Calculated properties

a-SiO2 with an OH site density of 4.1 sites/nm², reaction [C4H9O3P]H* + HfCp2Me2 → [C4H9O3P]Hf(C5H5)2Me* + CH4 (HfCp2Me2 = bis(cyclopentadienyl)dimethylhafnium) at a full inhibitor layer of butylphosphonic acid (bound by BuPO3H2 + OH* → PC4H10O3* + H2O; 3.4 per nm²), 1.45 nm² cell, gas at 10 Pa by transition-state theory on ωB97M-V//r²SCAN+rVV10 (remark: not checked against measurements; one patch of a glass that a learned potential made; the slab has a lower form; with estimated vibrations) -> log10 of the net rate per site in s⁻¹ at 150 °C, for this reaction in the absence of competing ones 0.3, log10 of the net rate per site in s⁻¹ at 250 °C, for this reaction in the absence of competing ones 0.0, log10 of the net rate per site in s⁻¹ at 350 °C, for this reaction in the absence of competing ones -0.3
ruthenium (0001) surface with an ordered (2×2) oxygen adlayer in hcp hollows at 1/4 monolayer coverage, reaction aniline → C6H7N* (in which its C bonds to the surface's O), 1.01 nm² cell, gas at 10 Pa by transition-state theory on optB88-vdW//r²SCAN+rVV10 (remark: r2SCAN+rVV10 missed its lab check on sticking probabilities; the product can fall back, so it assumes a further step that takes 1 s; with estimated vibrations) -> log10 of the net rate per site in s⁻¹ at 150 °C, for this reaction in the absence of competing ones -3.0, log10 of the net rate per site in s⁻¹ at 250 °C, for this reaction in the absence of competing ones -2.5, log10 of the net rate per site in s⁻¹ at 350 °C, for this reaction in the absence of competing ones -3.4, log10 of the net rate per site in s⁻¹ at 450 °C, for this reaction in the absence of competing ones -4.9
pristine W(110), reaction Ru(dmbd)(CO)3 → C9H9O3Ru* + H* (by C-H scission; Ru(dmbd)(CO)3 = tricarbonyl(2,3-dimethylbutadiene)ruthenium), 1.13 nm² cell, gas at 10 Pa by transition-state theory on rev-vdW-DF2//r²SCAN+rVV10 (remark: this method missed its lab check on sticking probabilities; assumes that the H is carried off; with estimated vibrations) -> log10 of the net rate per site in s⁻¹ at 150 °C, for this reaction in the absence of competing ones 3.0, log10 of the net rate per site in s⁻¹ at 250 °C, for this reaction in the absence of competing ones 4.1, log10 of the net rate per site in s⁻¹ at 350 °C, for this reaction in the absence of competing ones 4.1, log10 of the net rate per site in s⁻¹ at 450 °C, for this reaction in the absence of competing ones 4.1
a-Si3N4 with 4.3 NH2/nm² and 4.3 NH/nm², reaction Ru(tmm)(CO)3 → Ru(tmm)(CO)2* + CO (Ru(tmm)(CO)3 = tricarbonyl(trimethylenemethane)ruthenium) at a full inhibitor layer of acetic acid (bound by AcOH + NH2* → C2H3O2* + NH3; 4.3 per nm²), less one molecule per cell,, 1.16 nm² cell, gas at 10 Pa by transition-state theory on ωB97M-V//r²SCAN+rVV10 (remark: not checked against measurements; its edge-sharing tetrahedra may be unusually reactive; one patch of a glass that a learned potential made; the slab has a lower form; with estimated vibrations) -> log10 of the net rate per site in s⁻¹ at 150 °C, for this reaction in the absence of competing ones -10.8, log10 of the net rate per site in s⁻¹ at 250 °C, for this reaction in the absence of competing ones -8.8, log10 of the net rate per site in s⁻¹ at 350 °C, for this reaction in the absence of competing ones -7.4
amorphous Al2O3 with 7.2 OH per nm², reaction butanal → C4H7O* + H* (as an enolate), 1.11 nm² cell, gas at 10 Pa by transition-state theory on ωB97M-V//r²SCAN+rVV10 (remark: r2SCAN+rVV10 missed its lab check on sticking probabilities; a by-product's leaving isn't counted; includes a surface proton's move; one patch of a glass that a learned potential made; the product can fall back, so it assumes a further step that takes 1 s; the slab has a lower form; with estimated vibrations) -> log10 of the net rate per site in s⁻¹ at 150 °C, for this reaction in the absence of competing ones -10.7, log10 of the net rate per site in s⁻¹ at 250 °C, for this reaction in the absence of competing ones -11.4, log10 of the net rate per site in s⁻¹ at 350 °C, for this reaction in the absence of competing ones -11.9, log10 of the net rate per site in s⁻¹ at 450 °C, for this reaction in the absence of competing ones -12.3
pristine Cu(111), reaction [C4H9O3P]H* + Hf(MeCp)2Me(OMe) → [C4H9O3P]Hf(MeCp)2(OMe)* + CH4 (Hf(MeCp)2Me(OMe) = methoxo(methyl)bis(methylcyclopentadienyl)hafnium) at a full inhibitor layer of butylphosphonic acid (bound by BuPO3H2 → PC4H10O3* + ½ H2; 5.4 per nm²), 1.48 nm² cell, gas at 10 Pa by transition-state theory on optB88-vdW//r²SCAN+rVV10 (remark: not checked against measurements; from a constrained structure, not a true saddle; the final products' energy is unknown; with estimated vibrations) -> log10 of the net rate per site in s⁻¹ at 150 °C, for this reaction in the absence of competing ones -52.4, log10 of the net rate per site in s⁻¹ at 250 °C, for this reaction in the absence of competing ones -42.8, log10 of the net rate per site in s⁻¹ at 350 °C, for this reaction in the absence of competing ones -36.3
a-HfO2 with an OH site density of 6.7 sites/nm², reaction O-[C5H13O2Si]* + Ru(EtCp)2 → O-Ru(EtCp)* + [C5H13O2Si]EtCp* (Ru(EtCp)2 = bis(ethylcyclopentadienyl)ruthenium) at a full inhibitor layer of trimethoxy(propyl)silane (bound by Si(nPr)(OMe)3 + H* → SiC5H13O2* + CH4O; 2.5 per nm²), less one molecule per cell,, 1.19 nm² cell, gas at 10 Pa by transition-state theory on HSE06-D3(BJ)//r²SCAN+rVV10 (remark: not checked against measurements; from a constrained structure, not a true saddle; one patch of a glass that a learned potential made; the final products' energy is unknown; with estimated vibrations) -> log10 of the net rate per site in s⁻¹ at 150 °C, for this reaction in the absence of competing ones -61.9, log10 of the net rate per site in s⁻¹ at 250 °C, for this reaction in the absence of competing ones -50.4, log10 of the net rate per site in s⁻¹ at 350 °C, for this reaction in the absence of competing ones -42.6
amorphous WO3 slab with a surface OH density of 4.1 per nm², modeling the native oxide on tungsten, reaction O-H* + MoOF4 → O-MoOF3* + HF, 1.46 nm² cell, gas at 10 Pa by transition-state theory on r²SCAN+rVV10 (remark: this method missed its lab check on sticking probabilities; an unconfirmed saddle; an upper limit; one patch of a glass that a learned potential made; with estimated vibrations) -> log10 of the net rate per site in s⁻¹ at 150 °C, for this reaction in the absence of competing ones 4.1, log10 of the net rate per site in s⁻¹ at 250 °C, for this reaction in the absence of competing ones 3.9, log10 of the net rate per site in s⁻¹ at 350 °C, for this reaction in the absence of competing ones 3.7, log10 of the net rate per site in s⁻¹ at 450 °C, for this reaction in the absence of competing ones 3.5
bare TiN(100) surface, reaction [C6H5S]* + Ru(tmm)(CO)3 → [C6H5S]Ru(tmm)(CO)2* + CO (Ru(tmm)(CO)3 = tricarbonyl(trimethylenemethane)ruthenium) at a full inhibitor layer of benzenethiol (bound by PhSH → C6H5S* + ½ H2; 2.8 per nm²), less one molecule per cell,, 1.78 nm² cell, gas at 10 Pa by transition-state theory on r²SCAN+rVV10 (remark: not checked against measurements; an unconfirmed saddle; its electronic state is in doubt; with estimated vibrations) -> log10 of the net rate per site in s⁻¹ at 150 °C, for this reaction in the absence of competing ones -10.1, log10 of the net rate per site in s⁻¹ at 250 °C, for this reaction in the absence of competing ones -8.6, log10 of the net rate per site in s⁻¹ at 350 °C, for this reaction in the absence of competing ones -7.6
a-MoO3 with 4.1 OH/nm² (Mo native oxide model), reaction O-H* + Ru(acac)3 → O-Ru(acac)2* + Hacac (Ru(acac)3 = tris(acetylacetonato)ruthenium), 1.46 nm² cell, gas at 10 Pa by transition-state theory on r²SCAN+rVV10 (remark: this method missed its lab check on sticking probabilities; an electron probably moves on adsorption; an upper limit; from a constrained structure, not a true saddle; one patch of a glass that a learned potential made; the adsorbed molecule is an ion; with estimated vibrations) -> log10 of the net rate per site in s⁻¹ at 150 °C, for this reaction in the absence of competing ones -1.8, log10 of the net rate per site in s⁻¹ at 250 °C, for this reaction in the absence of competing ones 0.4, log10 of the net rate per site in s⁻¹ at 350 °C, for this reaction in the absence of competing ones 0.1, log10 of the net rate per site in s⁻¹ at 450 °C, for this reaction in the absence of competing ones -0.6
bare Mo(110), reaction Mo(CO)6 → Mo(CO)5* + CO* at a full inhibitor layer of HCOOH (bound by HCOOH → CHO2* + ½ H2; 7.2 per nm²), 1.54 nm² cell, gas at 10 Pa by transition-state theory on optB88-vdW//r²SCAN+rVV10 (remark: not checked against measurements; the inhibitors move aside, over an unknown barrier; with estimated vibrations) -> log10 of the net rate per site in s⁻¹ at 150 °C, for this reaction in the absence of competing ones -35.9, log10 of the net rate per site in s⁻¹ at 250 °C, for this reaction in the absence of competing ones -29.8, log10 of the net rate per site in s⁻¹ at 350 °C, for this reaction in the absence of competing ones -25.5